Simulation summary

trigonal vanadium tin platinum selenide VSn₂PtSe₈ (No. 164) was studied in hybrid DFT (HSE06), where its max. atomic spin moment ms equals 1.436 μB.

Within PBEsol+U+SOC, rhombohedral calcium manganese iodide Ca₂MnI₆ (No. 148) is found to have a max. atomic spin moment ms of 4.601 μB and a largest magnitude of the atomic orbital moment μL of 0.010 μB.

cubic vanadium sulfide VS₂ (No. 205) (moments at tetrahedral angles) was studied in DFT (PBEsol), where its max. atomic spin moment ms equals 2.157 μB and its energy with respect to the calculation started from parallel spins equals 62.96 meV per V atom.

Within hybrid DFT (HSE06), trigonal thallium nickel aluminum fluoride TlNiAlF₆ (No. 149) (under biaxial strain of +1.2% in the (0001) plane) is found to have a max. atomic spin moment ms of 1.799 μB, an E_strain of 1.036 meV atom⁻¹ and an average in-plane stress (tensile positive) of 1.312 GPa.

Within DFT (r2SCAN), tetragonal MnK₂Cl₄Br₂ (No. 139) is found to have a max. atomic spin moment ms of 3.076 μB.

trigonal IrLaSbO₆ (No. 163) was studied in hybrid DFT (HSE06), where its max. atomic spin moment ms equals 0.756 μB.

Fe2Cr3O12 (P21/c) was studied in r2SCAN+rVV10 (remark: not the ground state), where its max. atomic spin moment ms equals 3.961 μB.

rhombohedral tantalum ruthenium chromium nitride TaRu₂CrN₄ (No. 160) was studied in hybrid DFT (HSE06), where its max. atomic spin moment ms equals 2.860 μB.

orthorhombic vanadium tin oxide VSnO₄ (No. 26) was studied in hybrid DFT (HSE06), where its max. atomic spin moment ms equals 0.870 μB.

rhombohedral yttrium chromium aluminum oxide YCr₂AlO₆ (No. 146) (ordering with R3 symmetry, 100% of pairs unlike) was studied in TM, where its max. atomic spin moment ms equals 2.797 μB.

Within SOGGA, orthorhombic Co-Pt-Ni compound Co₂PtNi (No. 38) (under biaxial strain of -1.5% in the (100) plane) is found to have a max. atomic spin moment ms of 1.760 μB.

Within DFT (r2SCAN), monoclinic sodium gold cobalt oxide Na₂AuCoO₄ (No. 6) (under biaxial strain of -2% in the (100) plane) is found to have a max. atomic spin moment ms of 1.672 μB.

Within DFT (r2SCAN), AgMnZnAsTe4 (I-4) (on the lattice of AgLiMnAsTe4) is found to have a max. atomic spin moment ms of 4.327 μB.

Within DFT (r2SCAN), monoclinic nickel chromium fluoride NiCrF₅ (No. 15) is found to have a max. atomic spin moment ms of 2.880 μB.

rhombohedral MoSbF₆ (No. 148) was studied in DFT (r2SCAN), where its max. atomic spin moment ms equals 2.592 μB.

Within MS-PBEl, wolframite-type MoMnO₄ (No. 13) ((001) in-plane biaxial strain of -2.25%, no out-of-plane cell relaxation) is found to have a max. atomic spin moment ms of 4.337 μB, an E_strain of 8.338 meV atom⁻¹ and an average in-plane stress (tensile positive) of -5.523 GPa.

Within vdW-DF-C09, trigonal indium manganese gallium chloride InMnGaCl₆ (No. 149) (ferromagnetic (101̄0) sheets with alternating magnetization) is found to have a max. atomic spin moment ms of 4.437 μB.

Within LDA+U, RbUF6 (R-3) is found to have a max. atomic spin moment ms of 0.841 μB.

monoclinic chromium rhodium telluride CrRh₂Te₄ (No. 12) was studied in HSE12s, where its max. atomic spin moment ms equals 3.730 μB.

rhombohedral lanthanum copper fluoride LaCuF₆ (No. 148) was studied in hybrid DFT (HSE06), where its max. atomic spin moment ms equals 1.237 μB.

Within OFR2, rhombohedral Mn₂HgGeO₆ (No. 146) is found to have a max. atomic spin moment ms of 4.360 μB.

Within hybrid DFT (HSE06), trigonal barium iron rhodium oxide BaFeRhO₆ (No. 149) (at 1.5 GPa) (remark: doubtful) is found to have a max. atomic spin moment ms of 2.713 μB.

rhombohedral nickel titanium oxide NiTiO₃ (No. 155) was studied in DFT (PBEsol) (remark: not the ground state), where its max. atomic spin moment ms equals 1.493 μB. Measurements on NiTiO3 (R-3) find an ordered moment of 2.3 μB (for Ni, neutron diffraction).

CsCrSO6 (P312) (spins parallel) was studied in M11, where its max. atomic spin moment ms equals 1.179 μB.

rhombohedral vanadium gallium oxide VGaO₃ (No. 161) was studied in hybrid DFT (HSE06), where its max. atomic spin moment ms equals 1.878 μB.

Na2IrF6 (P-31m) (at 2.5 GPa) was studied in DFT (r2SCAN), where its max. atomic spin moment ms equals 0.601 μB.

tetragonal lanthanum nickel tin oxide La₂NiSnO₆ (No. 123) was studied in HSEsol, where its max. atomic spin moment ms equals 1.709 μB.

PrSeCl (P4/nmm) (on the lattice of PrTeCl) was studied in DFT (r2SCAN), where its max. atomic spin moment ms equals 1.918 μB.

Within DFT (PBEsol), CsGdCdSe3 (Cmcm) is found to have a max. atomic spin moment ms of 6.892 μB.

Within r2SCAN+rVV10, cubic barium chromium niobium oxide Ba₂CrNbO₆ (No. 225) (+0.8% strain applied along the [111] axis) (remark: not the ground state) is found to have a max. atomic spin moment ms of 2.758 μB.

monoclinic potassium sodium plutonium chloride KNaPuCl₆ (No. 8) (under biaxial strain of +1% in the (001) plane) was studied in DFT (PBEsol), where its max. atomic spin moment ms equals 4.280 μB, its E_strain equals -0.016 meV atom⁻¹ and its average in-plane stress (tensile positive) equals 0.106 GPa.

Within MS1, monoclinic CmS₂ (No. 11) is found to have a max. atomic spin moment ms of 6.750 μB.